Simulation summary

2H-MoS2 (P63/mmc) with P on 6.25% of the S sites (2.3×10²¹ cm⁻³) (bulk layered crystal, periodic array of neutral dopants, at the undoped r2SCAN+rVV10 lattice, no spin-orbit coupling) was studied in TASK on r2SCAN+rVV10 geometries (remark: the same calculation in HSE06 missed its lab check), where its optical effective mass of the undoped host at the same hole concentration in the rigid-band approximation equals 0.937 m₀ and its ħω_p (unscreened, undoped host in the RBA, equal hole density) equals 1.84 eV.

2H-WS2 (P63/mmc) containing 2.3×10²¹ cm⁻³ substitutional Nb_W defects (12.5% of W sites) (bulk layered structure, periodically repeated neutral impurities, r2SCAN+rVV10 lattice of the pure host, spin-orbit coupling not included) was studied in TASK on r2SCAN+rVV10 geometries (remark: the same calculation in HSE06 missed its lab check), where its optical effective mass of the undoped host at the same hole concentration in the rigid-band approximation equals 0.829 m₀ and its ħω_p (unscreened, undoped host in the RBA, equal hole density) equals 1.96 eV.

2H-phase WS2 (P63/mmc) with 2.08% N-for-S substitution (dopant concentration 7.7×10²⁰ cm⁻³) (bulk layered structure, periodically repeated neutral impurities, r2SCAN+rVV10 lattice of the pure host, spin-orbit coupling not included) was studied in TASK on r2SCAN+rVV10 geometries (remark: the same calculation in HSE06 missed its lab check), where its optical effective mass of the undoped host at the same hole concentration in the rigid-band approximation equals 0.760 m₀ and its ħω_p (unscreened, undoped host in the RBA, equal hole density) equals 1.18 eV.

2H-WS2 (P63/mmc) with As on 1.56% of the S sites (5.7×10²⁰ cm⁻³) (bulk layered crystal, periodic array of neutral dopants, at the undoped r2SCAN+rVV10 lattice, no spin-orbit coupling) was studied in r2SCAN on r2SCAN+rVV10 geometries (remark: the same calculation in HSE06 missed its lab check), where its optical effective mass of the undoped host at the same hole concentration in the rigid-band approximation equals 0.765 m₀ and its ħω_p (unscreened, undoped host in the RBA, equal hole density) equals 1.02 eV.

Within r2SCAN, SiGe (F-43m) at a substitutional Al doping level of 2.2×10²⁰ cm⁻³ (Ge-site dopant fraction x = 0.926%) (chemically ordered alloy, periodic neutral impurities, r2SCAN lattice of the undoped host, spin-orbit coupling neglected) (remark: the same calculation in HSE06 missed its lab check) is found to have an optical effective mass of the undoped host at the same hole concentration in the rigid-band approximation of 0.288 m₀ and a ħω_p (unscreened, undoped host in the RBA, equal hole density) of 1.02 eV.

Within TASK on r2SCAN geometries, P-4m2 Si3Ge with 7.5×10²⁰ In atoms/cm³ occupying 6.25% of the Ge positions (chemically ordered alloy, periodic neutral impurities, r2SCAN lattice of the undoped host, spin-orbit coupling neglected) (remark: the same calculation in HSE06 missed its lab check) is found to have an optical effective mass of the undoped host at the same hole concentration in the rigid-band approximation of 0.315 m₀ and a ħω_p (unscreened, undoped host in the RBA, equal hole density) of 1.82 eV.

Within r2SCAN, SiGe (F-43m) at a substitutional P doping level of 8.7×10²⁰ cm⁻³ (Si-site dopant fraction x = 3.7%) (chemically ordered alloy, periodic neutral impurities, r2SCAN lattice of the undoped host, spin-orbit coupling neglected) (remark: the same calculation in HSE06 missed its lab check) is found to have a m*_e,opt of the undoped host in the RBA at matched carrier density of 0.377 m₀ and an unscreened intraband plasma energy ħω_p of the dopant-free host with the Fermi level rigidly shifted to the same electron density of 1.78 eV.

Within TASK on r2SCAN geometries, SiGe (F-43m) at a substitutional Ga doping level of 7.3×10²⁰ cm⁻³ (Si-site dopant fraction x = 3.12%) (chemically ordered alloy, periodic neutral impurities, r2SCAN lattice of the undoped host, spin-orbit coupling neglected) (remark: the same calculation in HSE06 missed its lab check) is found to have an optical effective mass of the undoped host at the same hole concentration in the rigid-band approximation of 0.293 m₀ and a ħω_p (unscreened, undoped host in the RBA, equal hole density) of 1.86 eV.

2H-phase MoSe2 (P63/mmc) with 4.17% Nb-for-Mo substitution (dopant concentration 6.7×10²⁰ cm⁻³) (bulk layered structure, periodically repeated neutral impurities, r2SCAN+rVV10 lattice of the pure host, spin-orbit coupling not included) was studied in TASK on r2SCAN+rVV10 geometries (remark: the same calculation in HSE06 missed its lab check), where its optical effective mass of the undoped host at the same hole concentration in the rigid-band approximation equals 0.949 m₀ and its ħω_p (unscreened, undoped host in the RBA, equal hole density) equals 0.989 eV.

Within LAK on r2SCAN geometries, Si3Ge (P-4m2 phase) in which phosphorus substitutes for 2.08% of the silicon (7.5×10²⁰ P atoms per cubic centimeter) (ordered alloy, periodic array of neutral dopants, site beside 4 Si, at the undoped r2SCAN lattice, site symmetry -42m, no spin-orbit coupling) (remark: the same calculation in HSE06 missed its lab check; another form is close in energy, and other methods may prefer it; the sampled k-points may miss some valleys) is found to have an optical mass m_opt with the donors replaced by host atoms and jellium at the same free-electron count of 0.456 m₀ and a Drude plasma frequency of the pristine host with the same electron concentration and a uniform compensating background of 1.51 eV.

P-4m2 Si3Ge with 7.5×10²⁰ Bi atoms/cm³ occupying 2.08% of the Si positions (ordered alloy, periodic array of neutral dopants, site beside 2 Si and 2 Ge, at the undoped r2SCAN lattice, site symmetry mm2, no spin-orbit coupling) was studied in r2SCAN (remark: the same calculation in HSE06 missed its lab check; another form is close in energy, and other methods may prefer it; the sampled k-points may miss some valleys), where its optical mass m_opt with the donors replaced by host atoms and jellium at the same free-electron count equals 0.444 m₀ and its Drude plasma frequency of the pristine host with the same electron concentration and a uniform compensating background equals 1.53 eV.

Within TASK on r2SCAN geometries, P-4m2 Si3Ge with 3.8×10²⁰ B atoms/cm³ occupying 3.12% of the Ge positions (chemically ordered alloy, periodic neutral impurities, r2SCAN lattice of the undoped host, spin-orbit coupling neglected) (remark: the same calculation in HSE06 missed its lab check) is found to have an optical effective mass of the undoped host at the same hole concentration in the rigid-band approximation of 0.295 m₀ and a ħω_p (unscreened, undoped host in the RBA, equal hole density) of 1.33 eV.

SiGe (F-43m) at a substitutional Al doping level of 7.3×10²⁰ cm⁻³ (Si-site dopant fraction x = 3.12%) (chemically ordered alloy, periodic neutral impurities, r2SCAN lattice of the undoped host, spin-orbit coupling neglected) was studied in TASK on r2SCAN geometries (remark: the same calculation in HSE06 missed its lab check), where its optical effective mass of the undoped host at the same hole concentration in the rigid-band approximation equals 0.293 m₀ and its ħω_p (unscreened, undoped host in the RBA, equal hole density) equals 1.86 eV.

Within LAK on r2SCAN geometries, 3C-SiC (space group F-43m) doped with 1.8×10²¹ cm⁻³ Bi occupying 3.7% of the Si sites (periodic charge-neutral doping, pristine r2SCAN lattice constants, SOC not included) (remark: the same calculation in HSE06 missed its lab check) is found to have a m*_e,opt of the undoped host in the RBA at matched carrier density of 0.388 m₀ and an unscreened intraband plasma energy ħω_p of the dopant-free host with the Fermi level rigidly shifted to the same electron density of 2.52 eV.

Within r2SCAN, SiGe (F-43m) at a substitutional P doping level of 2.2×10²⁰ cm⁻³ (Si-site dopant fraction x = 0.926%) (chemically ordered alloy, periodic neutral impurities, r2SCAN lattice of the undoped host, spin-orbit coupling neglected) (remark: the same calculation in HSE06 missed its lab check) is found to have a m*_e,opt of the undoped host in the RBA at matched carrier density of 0.315 m₀ and an unscreened intraband plasma energy ħω_p of the dopant-free host with the Fermi level rigidly shifted to the same electron density of 0.974 eV.

F-43m 3C-SiC with 0.926% P occupancy of the C site (4.5×10²⁰ cm⁻³) (periodic charge-neutral doping, pristine r2SCAN lattice constants, SOC not included) was studied in TASK on r2SCAN geometries (remark: the same calculation in HSE06 missed its lab check), where its m*_e,opt of the undoped host in the RBA at matched carrier density equals 0.308 m₀ and its unscreened intraband plasma energy ħω_p of the dopant-free host with the Fermi level rigidly shifted to the same electron density equals 1.42 eV.

Within LAK on r2SCAN+rVV10 geometries, 2H-MoSe2 (P63/mmc) with P on 1.56% of the Se sites (5.0×10²⁰ cm⁻³) (bulk layered crystal, periodic array of neutral dopants, at the undoped r2SCAN+rVV10 lattice, no spin-orbit coupling) (remark: the same calculation in HSE06 missed its lab check) is found to have an optical effective mass of the undoped host at the same hole concentration in the rigid-band approximation of 0.987 m₀ and a ħω_p (unscreened, undoped host in the RBA, equal hole density) of 0.840 eV.

SiGe (F-43m) at a substitutional Bi doping level of 3.7×10²⁰ cm⁻³ (Si-site dopant fraction x = 1.56%) (chemically ordered alloy, periodic neutral impurities, r2SCAN lattice of the undoped host, spin-orbit coupling neglected) was studied in TASK on r2SCAN geometries (remark: the same calculation in HSE06 missed its lab check), where its m*_e,opt of the undoped host in the RBA at matched carrier density equals 0.323 m₀ and its unscreened intraband plasma energy ħω_p of the dopant-free host with the Fermi level rigidly shifted to the same electron density equals 1.25 eV.

Within TASK on r2SCAN geometries, SiGe (space group F-43m) doped with Bi to 1.5×10²¹ cm⁻³ (6.25% substitution of Si) (chemically ordered alloy, periodic neutral impurities, r2SCAN lattice of the undoped host, spin-orbit coupling neglected) (remark: the same calculation in HSE06 missed its lab check) is found to have a m*_e,opt of the undoped host in the RBA at matched carrier density of 0.383 m₀ and an unscreened intraband plasma energy ħω_p of the dopant-free host with the Fermi level rigidly shifted to the same electron density of 2.30 eV.

V-substituted 2H-MoS2 (P63/mmc, 12.5% of the Mo sublattice, 2.3×10²¹ dopants/cm³) (bulk layered structure, periodically repeated neutral impurities, r2SCAN+rVV10 lattice of the pure host, spin-orbit coupling not included) was studied in r2SCAN on r2SCAN+rVV10 geometries (remark: the same calculation in HSE06 missed its lab check), where its optical effective mass of the undoped host at the same hole concentration in the rigid-band approximation equals 0.963 m₀ and its ħω_p (unscreened, undoped host in the RBA, equal hole density) equals 1.82 eV.

2H-phase MoSe2 (P63/mmc) with 1.56% As-for-Se substitution (dopant concentration 5.0×10²⁰ cm⁻³) (bulk layered structure, periodically repeated neutral impurities, r2SCAN+rVV10 lattice of the pure host, spin-orbit coupling not included) was studied in TASK on r2SCAN+rVV10 geometries (remark: the same calculation in HSE06 missed its lab check), where its optical effective mass of the undoped host at the same hole concentration in the rigid-band approximation equals 0.947 m₀ and its ħω_p (unscreened, undoped host in the RBA, equal hole density) equals 0.857 eV.

SiC (polytype 4H, P63mc) with 7.6×10²⁰ cm⁻³ of N impurities at 1.56% occupancy of the C sublattice (neutral impurity under periodic boundary conditions, cubic-like (k) site surrounded by 4 Si, site-symmetry group 3m, cell held at the undoped r2SCAN lattice, without spin-orbit coupling) was studied in LAK on r2SCAN geometries (remark: the same calculation in HSE06 missed its lab check; another form is close in energy, and other methods may prefer it), where its m*_e,opt of the undoped host in the RBA at matched carrier density equals 0.433 m₀ and its unscreened intraband plasma energy ħω_p of the dopant-free host with the Fermi level rigidly shifted to the same electron density equals 1.55 eV.

SiGe (F-43m) with P on 6.25% of the Si sites (1.5×10²¹ cm⁻³) (ordered alloy, periodic array of neutral dopants, at the undoped r2SCAN lattice, no spin-orbit coupling) was studied in HSE06 on r2SCAN geometries (remark: this method missed its lab check; the sampled k-points may miss some valleys), where its optical mass m_opt with the donors replaced by host atoms and jellium at the same free-electron count equals 0.374 m₀ and its Drude plasma frequency of the pristine host with the same electron concentration and a uniform compensating background equals 2.32 eV.

Within r2SCAN, Si3Ge (P-4m2 phase) in which phosphorus substitutes for 2.08% of the germanium (2.5×10²⁰ P atoms per cubic centimeter) (chemically ordered alloy, periodic neutral impurities, r2SCAN lattice of the undoped host, spin-orbit coupling neglected) (remark: the same calculation in HSE06 missed its lab check) is found to have a m*_e,opt of the undoped host in the RBA at matched carrier density of 0.435 m₀ and an unscreened intraband plasma energy ħω_p of the dopant-free host with the Fermi level rigidly shifted to the same electron density of 0.892 eV.